At the PBEsol level, the band of the scissor of SiH2 bonded to Cl and Si (one mode per cell) at the reacting site after the step SiH2Cl2(g) → SiH2Cl* + Cl* (at an adatom and the nearest rest atom (bare Si and bare Si)) on clean Si(111)-2×2 with adatoms (1.5 nm² cell) (remark: not checked against measurements; the product may have lower forms; rough, from few k-points) shows an IIR per cell (in-plane, x + y) of 62 km/mol.
According to transition-state theory with Eckart tunneling on CCSD(T)//ωB97X-D3(BJ), ligand exchange between Al(CH3)2Cl and SiH3N(CH3)2 to give Al(N(CH3)2)(CH3)Cl and SiH3CH3 in the gas phase (remark: not checked against measurements; overstated, as the saddle lies below the reactants) has a log10 of the high-pressure-limit rate constant (cm³ molecule⁻¹ s⁻¹) at 100 °C of -18.6, a log10 of the high-pressure-limit rate constant (cm³ molecule⁻¹ s⁻¹) at 200 °C of -18.2, a log10 of the high-pressure-limit rate constant (cm³ molecule⁻¹ s⁻¹) at 300 °C of -17.8 and a log10 of the high-pressure-limit rate constant (cm³ molecule⁻¹ s⁻¹) at 400 °C of -17.6.
According to r2SCAN, a Zn atom (bonded to 4 O; 3.67 Å from the defect) at an O vacancy holding one H (charge -1; as H on metal; the missing O was bonded to 1 In, 1 Ga and 2 Zn; nearest metals Zn at 1.9 Å, Ga at 1.9 Å, In at 2.3 Å, Zn at 2.4 Å and Ga at 3.5 Å) in low-density non-crystalline InGaZnO4 (mass density 5.53 g/cm³) (remark: such values missed their lab check; a learned potential made the glass; it may ionize in a larger cell; metals trap two of the electrons, and in HSE06 such forms are almost never as stable as charge +1) has a QCC C_Q for Zn-67 of 19.5 MHz and an EFG asymmetry parameter η of 0.14.
According to r2SCAN+rVV10, the reaction AlMe2* → AlMe* + Me* (further dissociation; following AlMe3 → AlMe2* + Me*; the grafted Al is bonded to three Ru of the surface) on bare Ru(0001) (1.01 nm² cell) (remark: not checked against measurements; a ligand had already left the adsorbed group, unlike in the equation; other bonds change too; the starting fragment isn't quite the equation's; the surface rearranged as it relaxed) has a net energy change on reaction, ΔE of 0.52 eV.
According to PBEsol ΔSCF on r2SCAN geometries, a Hf atom (bonded to 5 O at 2.02 to 2.11 Å and 1 Ru at 2.82 Å; 2.7 Å into the amorphous HfO2 from the electrode's outer plane) in a stack of HfO2 (amorphous) between the (0001) faces of two ruthenium electrodes (remark: atoms' shifts narrowly missed their lab check; one small model of the interface; the stack has a lower, rebuilt form; the shift's zero is unsure by a few tenths of an eV; the frozen core made Hf's shifts 21% too large in test molecules) has a hafnium 4f binding energy minus its average over the amorphous HfO2 region 3 to 5.5 Å away from the metal of -0.52 eV, a Hf 4f binding energy shift due to initial-state effects, relative to the mean over Hf atoms in the amorphous HfO2 lying 3 to 5.5 Å from the metal of -0.25 eV and a ΔBE(Hf 4f) from final-state screening (vs. a-HfO2 average at 3–5.5 Å from the metal) of -0.27 eV.
At the r2SCAN level, Na migration by the vacancy mechanism in Ir (Fm-3m) (on Ir's site, paired with a vacancy of Ir) shows a q_Bader(Na) at the transition state of 0.77 e, a m_Na at the TS of 0.0 μ_B, a transition-state relaxation volume of 0.2 Å^3 and a d_min(Na-Ir) at the TS of 2.67 Å.
At the r2SCAN on HSE06 geometries level, an aluminum-for-silicon substitution (Al_{Si}) in 4H-SiC (P63mc) (S = 1/2 defect in 4H, Q = 0, occupying Si_h, ~C1 symmetry) (remark: the cell is far too small for this state; sensitive to the k-mesh) shows a summed spin population Σρ(Al) of 0.01 electrons, a summed spin population Σρ(C) of 0.96 electrons and a summed spin population Σρ(Si) of 0.02 electrons.
At the HSE06 level, N on Ge's site next to interstitial F in diamond-cubic Ge (Fd-3m) (in its lowest form at each charge) (remark: it may have changed its form) shows a ΔE^f (q = 0, hydrostatic, ΔV/V0 = +1.5%) of 48 meV, a change in defect formation energy at -2% biaxial strain in the (001) plane, most favorable orientation, charge state 0 of -192 meV, a change in defect formation energy at +2% biaxial strain in the (001) plane, most favorable orientation, charge state 0 of 21 meV and a change in defect formation energy at +1% strain under uniaxial stress along [110] for charge state 0, most favorable orientation of -87 meV.